Relaxed structures from a DFT study of interstitial H near the interface of HfO2 on GaN(0001)

They can include metastable forms and reference structures, such as a clean host or a free molecule. Learned potentials proposed many of the starting structures, and made any amorphous part.

A periodic cell (Ga150H9Hf72N150O146, charge -1), relaxed in HSE06:
527
Lattice="11.037 11.47 0 -11.92 11.47 0 0.3635 -0.1144 23.3649" pbc="T T T"
N 2.568 4.024 0.076
N -1.231 7.88 0.099
N -10.485 10.254 0.105
N 0.987 10.256 0.114
N -5.209 11.892 0.106
N 6.281 11.899 0.086
N -6.15 14.863 0.116
N 5.326 14.9 0.133
N 2.129 15.491 0.136
N -1.667 19.333 0.092
N -2.51 2.609 0.154
N -0.499 4.725 0.199
N -6.635 6.416 0.201
N 4.84 6.416 0.185
N 1.81 7.033 0.241
N -4.496 8.646 0.24
N 6.971 8.636 0.207
N -7.341 9.354 0.227
N 4.13 9.35 0.195
N 0.145 13.123 0.236
N -2.963 14.077 0.152
N -0.942 16.189 0.218
N 0.572 1.653 0.253
N -3.475 5.648 0.301
N -2.145 10.944 0.312
N 9.333 10.939 0.297
N -3.926 17.109 0.298
N 1.378 18.512 0.275
N -8.257 12.471 0.387
N 3.22 12.478 0.363
Ga 4.374 4.588 0.725
Ga 0.531 8.442 0.733
Ga -2.67 9.092 0.696
Ga 0.082 19.914 0.732
Ga -3.112 20.548 0.655
Ga -3.928 3.8 0.811
Ga -1.649 6.118 0.836
Ga 5.821 10.075 0.824
Ga -8.692 10.619 0.778
Ga 2.789 10.619 0.764
Ga -3.443 12.322 0.804
Ga 8.047 12.319 0.805
Ga -4.384 15.264 0.803
Ga 3.918 16.07 0.772
Ga -2.097 17.577 0.83
Ga -0.737 2.927 0.89
Ga 1.245 5.248 0.853
Ga 6.614 6.868 0.948
Ga 3.537 7.64 0.946
Ga -5.655 10.085 0.852
Ga -11.809 11.427 0.942
Ga -6.531 13.114 0.881
Ga 4.952 13.125 0.855
Ga -9.672 13.706 0.906
Ga 1.81 13.708 0.929
Ga -1.186 14.397 0.88
Ga 0.794 16.72 0.872
Ga -4.858 6.873 0.966
Ga -7.932 7.648 0.974
Ga -0.332 11.434 0.952
N 4.428 4.593 2.733
N 0.494 8.414 2.725
N -2.609 9.156 2.715
N 0.052 19.883 2.727
N -3.053 20.624 2.689
N -0.815 3.025 2.842
N -3.915 3.833 2.779
N 1.344 5.327 2.799
N -1.713 6.121 2.793
N -5.672 9.993 2.807
N 5.804 9.994 2.784
N -8.764 10.687 2.767
N 2.716 10.69 2.756
N -3.464 12.242 2.766
N 8.015 12.245 2.761
N -6.549 13.026 2.815
N 4.93 13.031 2.795
N -9.652 13.756 2.844
N -1.256 14.486 2.841
N -4.359 15.298 2.775
N 3.986 16.065 2.764
N 0.902 16.797 2.819
N -2.158 17.586 2.792
N -4.826 6.872 2.87
N 6.649 6.872 2.853
N -7.915 7.647 2.882
N 3.559 7.649 2.858
N -0.385 11.433 2.865
N 1.826 13.75 2.861
N -0.827 22.901 2.858
Ga -2.593 2.549 3.421
Ga 2.69 4.078 3.423
Ga -0.412 4.823 3.436
Ga -3.47 5.607 3.44
Ga 4.875 6.352 3.43
Ga 1.776 7.124 3.41
Ga -1.276 7.917 3.383
Ga -4.359 8.687 3.408
Ga 7.12 8.686 3.384
Ga -7.435 9.449 3.425
Ga 4.042 9.446 3.41
Ga -10.516 10.163 3.418
Ga 0.965 10.165 3.419
Ga -2.174 10.926 3.405
Ga 9.304 10.92 3.387
Ga -5.221 11.758 3.433
Ga 6.255 11.758 3.418
Ga -8.319 12.47 3.409
Ga 3.165 12.467 3.409
Ga -3.036 14.017 3.421
Ga -6.139 14.822 3.397
Ga 5.342 14.821 3.405
Ga 2.244 15.545 3.442
Ga -0.859 16.288 3.436
Ga -3.915 17.074 3.427
Ga 1.332 18.593 3.419
Ga -1.723 19.385 3.368
Ga 0.5 1.757 3.455
Ga 0.056 13.226 3.47
Ga 4.438 17.823 3.454
N 7.116 8.671 5.347
N 9.311 10.943 5.345
N -1.725 19.374 5.339
N 0.484 1.775 5.397
N 2.689 4.083 5.375
N -0.407 4.839 5.391
N -3.483 5.612 5.39
N 4.894 6.371 5.375
N 1.792 7.129 5.368
N -1.282 7.906 5.353
N -4.363 8.67 5.369
N -7.444 9.43 5.373
N 4.031 9.427 5.361
N 0.94 10.177 5.375
N -2.167 10.943 5.364
N -5.235 11.728 5.376
N 6.243 11.731 5.364
N -8.33 12.478 5.362
N 3.152 12.474 5.361
N 0.044 13.239 5.412
N -3.044 14.012 5.382
N 8.435 14.017 5.38
N -6.133 14.798 5.351
N 5.347 14.798 5.362
N 2.248 15.546 5.394
N -0.849 16.301 5.396
N -3.926 17.08 5.377
N 4.456 17.838 5.395
N 1.352 18.595 5.379
N 0.5 21.649 5.37
Ga 2.26 2.285 5.974
Ga -0.838 3.056 6.019
Ga 4.46 4.59 5.985
Ga 1.358 5.35 6.008
Ga -1.718 6.13 6.012
Ga -4.814 6.894 6.01
Ga 6.665 6.893 5.986
Ga 3.563 7.647 5.983
Ga 0.474 8.401 6.009
Ga -2.603 9.169 6.019
Ga 8.875 9.169 5.997
Ga -5.684 9.943 6.003
Ga 5.795 9.94 5.981
Ga -8.772 10.694 5.993
Ga 2.705 10.692 5.992
Ga -0.4 11.445 5.999
Ga 11.078 11.45 5.977
Ga -3.474 12.223 6.01
Ga 8.009 12.224 5.994
Ga -6.562 13.004 5.972
Ga 4.916 13.002 5.975
Ga 1.821 13.744 5.987
Ga -1.282 14.518 6.026
Ga -4.366 15.295 5.992
Ga 7.114 15.296 6.002
Ga 4.017 16.058 6.004
Ga 0.915 16.813 6.018
Ga -2.162 17.597 5.998
Ga 3.126 19.121 5.989
Ga 0.029 19.873 5.996
N 2.255 2.288 7.916
N 4.465 4.59 7.922
N 6.66 6.898 7.946
N 3.556 7.646 7.94
N 5.786 9.937 7.928
N -8.777 10.692 7.937
N 2.698 10.688 7.936
N 11.077 11.464 7.926
N 8.013 12.218 7.944
N -6.557 12.997 7.915
N 4.92 12.995 7.92
N 1.82 13.735 7.933
N -4.365 15.297 7.943
N 4.017 16.058 7.947
N 3.123 19.123 7.941
N 0.02 19.875 7.945
N -0.837 3.061 7.987
N 1.354 5.348 7.969
N -1.725 6.13 7.969
N -4.825 6.899 7.969
N 0.465 8.398 7.961
N -2.605 9.173 7.974
N 8.877 9.176 7.952
N -5.694 9.939 7.951
N -0.403 11.455 7.954
N -3.479 12.212 7.96
N -1.282 14.516 7.995
N 7.117 15.299 7.955
N 0.914 16.808 7.987
N -2.167 17.595 7.955
Ga 2.705 4.068 8.527
Ga 6.241 11.712 8.55
Ga -8.326 12.489 8.517
Ga 3.16 12.468 8.543
Ga -6.139 14.78 8.54
Ga 5.343 14.778 8.547
Ga 2.26 15.51 8.544
Ga 0.482 21.666 8.54
Ga 0.502 1.762 8.558
Ga -0.419 4.86 8.613
Ga -3.494 5.629 8.584
Ga 4.887 6.376 8.554
Ga 1.796 7.139 8.588
Ga -1.297 7.906 8.644
Ga -4.372 8.689 8.625
Ga 7.113 8.686 8.595
Ga -7.449 9.425 8.592
Ga 4.029 9.423 8.571
Ga 0.928 10.184 8.564
Ga -2.156 10.947 8.629
Ga 9.335 10.947 8.609
Ga -5.252 11.715 8.582
Ga 0.063 13.227 8.581
Ga -3.07 13.995 8.576
Ga 8.423 13.999 8.571
Ga -0.873 16.316 8.605
Ga -3.936 17.091 8.569
Ga 4.436 17.85 8.58
Ga 1.361 18.622 8.559
Ga -1.74 19.372 8.619
N -8.317 12.497 10.438
N 0.524 1.762 10.52
N 2.732 4.055 10.465
N -3.514 5.64 10.533
N 4.868 6.375 10.502
N 7.107 8.708 10.542
N 4.031 9.422 10.52
N 0.934 10.181 10.496
N -5.255 11.719 10.527
N 6.259 11.714 10.485
N 3.189 12.455 10.475
N -3.096 13.987 10.533
N 8.41 13.989 10.54
N -6.144 14.783 10.476
N 5.342 14.784 10.485
N 2.266 15.474 10.496
N -3.951 17.098 10.52
N 4.399 17.849 10.534
N 1.341 18.619 10.509
N 0.485 21.672 10.471
N -0.428 4.857 10.606
N 1.776 7.123 10.558
N -1.302 7.908 10.599
N -4.386 8.713 10.573
N -7.456 9.428 10.55
N -2.144 10.959 10.586
N 9.36 10.956 10.566
N 0.09 13.228 10.55
N -0.886 16.31 10.603
N -1.744 19.371 10.572
Ga -0.831 3.029 11.047
Ga 0.937 16.786 10.977
Ga 2.307 2.277 11.061
Ga 4.483 4.586 11.105
Ga 1.398 5.291 11.073
Ga -4.85 6.929 11.119
Ga 6.645 6.924 11.083
Ga 3.552 7.653 11.145
Ga -8.787 10.73 11.055
Ga 2.694 10.686 11.109
Ga 7.998 12.17 11.147
Ga -6.571 13.006 11.13
Ga 4.954 12.992 11.117
Ga 1.881 13.681 11.116
Ga -1.294 14.481 11.066
Ga -4.405 15.314 11.065
Ga 7.092 15.315 11.054
Ga 4.019 16.045 11.107
Ga 0.019 19.923 11.095
Ga 0.46 8.443 11.157
Ga -5.716 9.986 11.249
Ga 5.775 9.985 11.182
Ga -0.37 11.428 11.208
Ga 11.123 11.443 11.212
Ga -3.506 12.173 11.179
Ga 3.089 19.135 11.198
Ga -1.783 6.151 11.297
Ga -2.621 9.181 11.329
Ga 8.868 9.181 11.3
Ga -2.225 17.618 11.28
O 1.463 16.897 12.749
O -8.924 10.989 12.847
O -1.568 13.96 12.826
O -0.908 2.686 12.87
O 1.807 5.176 12.896
O -5.151 6.946 12.934
O 6.388 6.954 12.91
H -2.642 9.266 12.881
H 8.842 9.275 12.852
O 2.635 10.814 12.934
O 5.055 12.862 12.917
O -6.685 12.95 12.925
O 7.113 15.313 12.932
O 2.346 2.401 12.964
O 3.443 7.771 13.002
O 0.65 8.535 13.034
O -0.065 11.456 13.025
O -4.471 15.317 12.952
O 4.045 15.863 12.976
O -7.303 15.95 12.995
O 0.21 20.053 12.964
O -2.05 6.259 13.099
O -5.797 10.048 13.124
O 5.684 10.081 13.053
O -11.572 11.445 13.073
O -3.691 12.087 13.098
O 7.944 12.118 13.066
O 2.204 13.505 13.069
H 0.528 14.966 13.096
O -2.479 17.73 13.08
O 2.952 19.322 13.087
Hf 1.574 6.977 13.899
Hf -3.273 13.992 13.884
Hf 8.33 14.016 13.858
Hf 2.258 15.44 13.888
Hf 1.09 18.509 13.912
Hf 0.552 1.76 14.029
Hf 5.254 8.273 14.015
Hf 0.022 13.27 13.978
Hf 3.028 3.984 14.118
Hf -6.256 8.232 14.11
Hf 3.649 12.21 14.06
Hf 5.755 16.559 14.092
Hf -7.952 12.205 14.182
Hf -5.641 16.696 14.152
Hf -10.183 10.139 14.327
Hf 1.28 10.103 14.445
Hf 7.09 11.079 14.628
Hf -4.45 11.079 14.714
O 7.01 9.018 14.848
O 4.861 6.456 14.872
O -0.387 17.369 14.876
O 4.462 17.848 14.895
Hf -2.044 6.067 15.024
O 0.029 6.061 14.968
O -4.525 8.984 14.972
O -2.59 15.462 15.015
Hf -2.437 17.547 15.011
O -1.985 3.965 15.054
O -8.3 10.362 15.146
O -9.968 12.182 15.07
O 2.098 17.131 15.235
O -0.988 1.601 15.341
O 1.357 3.25 15.258
O 2.557 5.622 15.327
O 0.816 11.95 15.288
O -1.527 13.165 15.339
O 5.536 15.074 15.29
O 1.968 8.142 15.414
O 3.014 10.683 15.367
O 5.32 11.8 15.445
O -7.996 13.958 15.413
O 1.016 14.616 15.38
O -4.018 5.886 15.505
O -6.301 11.861 15.509
O 7.478 13.17 15.54
O -4.425 17.719 15.47
O 1.055 19.701 15.475
O -4.124 13.133 15.555
O 3.446 13.606 15.581
O -5.727 15.429 15.673
O -0.147 9.711 15.829
O -0.544 21.577 15.753
O -2.777 10.697 15.858
O 8.632 10.655 15.904
O 4.542 8.688 15.955
O -7.016 8.462 16.121
O -2.206 19.31 16.165
O -1.906 7.753 16.266
Hf 0.856 4.891 16.439
Hf 3.659 7.003 16.477
Hf 0.465 16.372 16.453
Hf 7.898 8.746 16.623
Hf -0.873 11.54 16.57
Hf 5.513 13.645 16.605
Hf 3.345 18.134 16.572
Hf -3.52 8.915 16.704
Hf 10.319 11.519 16.716
Hf -5.94 13.671 16.709
Hf -2.176 2.962 16.875
Hf -7.194 10.406 16.867
Hf 4.33 10.555 16.919
Hf -2.586 14.387 16.869
O 6.377 10.07 17.136
O -5.139 10.205 17.099
Hf -9.368 13.599 17.068
O -2.699 16.608 17.091
Hf -0.355 19.956 17.116
O -2.222 5.113 17.173
O 4.976 5.642 17.216
Hf 2.167 13.664 17.187
O 4.675 16.859 17.23
O 2.458 4.226 17.447
Hf -0.12 8.401 17.402
O 2.158 15.852 17.395
O 0.827 1.208 17.509
Hf -4.857 16.77 17.492
O -0.262 3.668 17.595
Hf -4.313 5.372 17.646
O 6.988 14.741 17.555
O -0.7 15.182 17.573
O -0.131 17.881 17.613
O 0.314 6.352 17.703
O -8.391 11.914 17.705
O 0.472 12.702 17.656
O -4.408 14.651 17.669
O -4.358 7.434 17.91
O 7.127 7.354 17.898
O 3.027 11.914 17.914
O 1.663 8.925 18.03
O -1.988 12.784 17.988
O 1.368 20.391 17.973
O 9.381 12.813 18.061
O -7.487 14.253 18.099
O -0.902 10.155 18.18
O 5.53 12.114 18.211
O 4.034 14.217 18.186
O -1.274 21.538 18.169
O -5.901 12.256 18.31
O 3.224 6.782 18.525
O 2.95 18.159 18.634
Hf 3.945 4.82 18.736
O 8.249 9.472 18.706
O -3.284 9.575 18.741
O 4.446 9.625 18.74
O -7 9.676 18.767
Hf -1.689 16.939 18.843
Hf -1.177 5.469 18.914
Hf 3.582 16.165 18.879
Hf 0.027 2.174 19.192
O -1.266 7.598 19.202
Hf 6.429 10.423 19.151
Hf -5.104 10.523 19.18
Hf -0.421 13.688 19.213
O -5.971 16.215 19.209
O 2.111 2.523 19.327
O -3.14 5.717 19.331
O -3.646 17.086 19.262
O -1.751 18.976 19.262
O 1.613 14.307 19.355
O 5.567 16.249 19.359
Hf 2.843 8.684 19.546
Hf -8.587 8.665 19.551
Hf -7.59 12.571 19.621
O -1.434 3.583 19.71
Hf 3.954 12.497 19.687
O -1.901 15.06 19.676
Hf -3.533 7.638 19.822
Hf -3.943 19.013 19.797
Hf 9.702 10.357 19.947
Hf -1.801 10.478 19.954
O -0.033 0.485 20.318
O 6.438 8.827 20.438
O -8.981 10.499 20.355
O -3.555 11.625 20.434
O 7.97 11.554 20.394
O -0.462 12.003 20.35
O -5.045 8.903 20.485
O 2.549 10.476 20.47
O 1.58 5.008 20.661
O 5.361 11.42 20.71
O -6.203 11.468 20.724
O -6.372 13.908 20.702
O 5.188 13.876 20.743
O 1.408 7.658 20.837
O 1.013 19.156 20.831
O 4.04 4.697 20.911
O 1.053 16.553 20.892
O 4.02 7.649 21.024
O 3.581 16.131 20.998
O -1.21 5.789 21.133
O -7.427 7.696 21.064
O -2.4 8.789 21.112
O -0.172 9.753 21.068
Hf -5.712 15.844 21.094
O -2.842 20.201 21.131
O -0.611 21.172 21.089
O 2.514 12.864 21.245
O -1.75 17.232 21.154
O 0.236 2.822 21.299
O -4.595 6.463 21.342
Hf -0.598 7.77 21.294
O -8.931 12.819 21.327
O -0.263 14.297 21.318
O -3.984 14.758 21.316
Hf 5.786 15.829 21.254
O -5.062 17.89 21.308
Hf -1.024 19.17 21.268
Hf 2.173 3.235 21.381
Hf 1.665 14.746 21.448
O 7.535 14.781 21.355
Hf -10.352 11.206 21.502
Hf 1.131 11.233 21.532
Hf 6.73 12.718 21.473
Hf -4.836 12.758 21.498
Hf 2.69 6.309 21.632
Hf -1.445 3.849 21.734
Hf -1.946 15.308 21.711
Hf 2.284 17.816 21.688
Hf -5.731 8.003 22.095
Hf 5.73 7.973 22.064
H -3.227 5.769 22.677
H -1.714 10.87 22.666
H 9.767 10.884 22.651
H -7.956 12.446 22.733
H 3.518 12.467 22.713
H -3.675 17.216 22.671
